DFT results

compound  space group  case  theory  remark  result
RbTi2CP  P4mm, #99  -  PET-MAD-S 1.6 (machine-learned potential)  -  lowest optical-branch frequency at the BZ center (negative for an imaginary mode) 70.73 cm⁻¹
full-Heusler VFe2Al  -  [001] axis strained uniaxially by -1.5%  PET-OMat-S (machine-learned potential)  -  lowest optical-branch frequency at the BZ center (negative for an imaginary mode) 237.5 cm⁻¹
YAg2GaH8  I-4  -  PET-MAD-S 1.6 (machine-learned potential)  -  lowest optical-branch frequency at the BZ center (negative for an imaginary mode) 52.99 cm⁻¹
Be2Zn2S3Se  P3m1  -  PBEsol  -  lowest optical-branch frequency at the BZ center (negative for an imaginary mode) 61.08 cm⁻¹; mean clamped-ion dielectric constant 5.897; n_avg (long-wavelength limit, mean over directions) 2.428; ne − no 0.037
Li2PdO2  Immm, #71  -  RPBE  -  lowest optical-branch frequency at the BZ center (negative for an imaginary mode) 215.1 cm⁻¹
Li2SbNbO6  P4/mmm, #123  -  PBEsol  -  lowest optical-branch frequency at the BZ center (negative for an imaginary mode) -222.1 cm⁻¹
titanium aluminide (TiAl)  P-6m2, #187  external pressure of 8 GPa  PBEsol  -  lowest optical-branch frequency at the BZ center (negative for an imaginary mode) 193.6 cm⁻¹
In3Ga3As5Sb  Pm  -  PBE  -  lowest optical-branch frequency at the BZ center (negative for an imaginary mode) 39.94 cm⁻¹
ordered Sn0.5Ge0.5Te  Cm, #8  -  revPBE  -  lowest optical-branch frequency at the BZ center (negative for an imaginary mode) 60.28 cm⁻¹
SnGe  Pmma  -  PBE+D3(BJ)  -  lowest optical-branch frequency at the BZ center (negative for an imaginary mode) 44.55 cm⁻¹
BaSbCl  Cc  -  PBEsol  -  lowest optical-branch frequency at the BZ center (negative for an imaginary mode) 30.15 cm⁻¹
D022 tantalum trialuminide  I4/mmm, #139  -  r²SCAN  -  lowest optical-branch frequency at the BZ center (negative for an imaginary mode) 164.3 cm⁻¹
Ba2PNbO6  P4/mmm, #123  -  MACE-MPA-0 (machine-learned potential)  doubtful: it relaxed to a cell whose proportions differ from the given one's by over 8%  lowest optical-branch frequency at the BZ center (negative for an imaginary mode) -704.7 cm⁻¹
sodium tetrachloroindate (NaInCl4)  P3m1, #156  -  PBE+D3(BJ)  -  lowest optical-branch frequency at the BZ center (negative for an imaginary mode) 49.02 cm⁻¹
Pt2CuAl  P4/mmm  +3.6% uniaxial strain along [001]  PBEsol  -  lowest optical-branch frequency at the BZ center (negative for an imaginary mode) 86.85 cm⁻¹
SnSi3  R-3m  -  LDA  -  lowest optical-branch frequency at the BZ center (negative for an imaginary mode) -42.16 cm⁻¹
rhombohedral potassium niobium oxide  R3m, #160  biaxially strained by +0.8% in the (0001) plane  PBE  -  lowest optical-branch frequency at the BZ center (negative for an imaginary mode) 166.3 cm⁻¹
niobium phosphide (NbP)  P-6m2, #187  -  PET-OMat-S (machine-learned potential)  -  lowest optical-branch frequency at the BZ center (negative for an imaginary mode) 341.1 cm⁻¹
ordered InSe0.75S0.25  Pm-3m, #221  [111] axis strained uniaxially by +1.5%  PBEsol  -  lowest optical-branch frequency at the BZ center (negative for an imaginary mode) 32.96 cm⁻¹
RbAg2I3  Cmcm  -  PBEsol  -  lowest optical-branch frequency at the BZ center (negative for an imaginary mode) 18.87 cm⁻¹
ordered In0.5Ga0.5Se  P63mc, #186  biaxially strained by -1.5% in the (0001) plane  r2SCAN+rVV10  -  lowest optical-branch frequency at the BZ center (negative for an imaginary mode) 18.67 cm⁻¹
LiPtCu  Imma, #74  -  PBEsol  -  lowest optical-branch frequency at the BZ center (negative for an imaginary mode) 34.49 cm⁻¹
cubic lanthanum aluminum oxide  Pm-3m, #221  shear strain of +2.25% between the [001] and [110] directions  PBE  -  lowest optical-branch frequency at the BZ center (negative for an imaginary mode) 121.8 cm⁻¹
InGaO3  R32, #155  -  PBE  -  lowest optical-branch frequency at the BZ center (negative for an imaginary mode) 123.5 cm⁻¹